With r2SCAN+rVV10, we obtain for a ferroelectric Pca2_1 ZrO₂(001) film sandwiched between W(110) electrodes under short-circuit conditions (8 cation planes thick, bcc W strained to fit the film, abrupt single-domain model, polarization counted from cubic fluorite, with 1/2 O removed and 1/2 F added for each outermost cation at its top interface, polarized toward the top interface, at the interface that the polarization points toward) (remark: not checked against measurements) a surface density of contacts between the film's O and the electrode's W of 5.0 per nm², a shortest distance from a film oxygen atom to an electrode tungsten atom of 2.06 Å, an average O(film)–W(electrode) contact distance of 2.15 Å, a surface density of contacts between the film's F and the electrode's W of 3.8 per nm², a shortest distance from a film fluorine atom to an electrode tungsten atom of 2.20 Å and an average F(film)–W(electrode) contact distance of 2.27 Å.

With r2SCAN+rVV10, we obtain for a ferroelectric Pca2_1 Hf₀.₅Zr₀.₅O₂(001) film sandwiched between W(110) electrodes under short-circuit conditions (8 cation planes thick, ordered alloy, bcc W strained to fit the film, abrupt single-domain model, polarization counted from cubic fluorite, with Mg in place of all the outermost cations and 1 O removed for each outermost cation at its top interface, polarized away from the top interface, at the interface that the polarization points away from) (remark: not checked against measurements; the film became distorted at an interface; the film reconstructed here) a surface density of contacts between the film's O and the electrode's W of 11.4 per nm², a shortest distance from a film oxygen atom to an electrode tungsten atom of 2.05 Å, an average O(film)–W(electrode) contact distance of 2.12 Å, a surface density of contacts between the film's Mg and the electrode's W of 21.5 per nm², a shortest distance from a film magnesium atom to an electrode tungsten atom of 2.95 Å and an average Mg(film)–W(electrode) contact distance of 3.34 Å.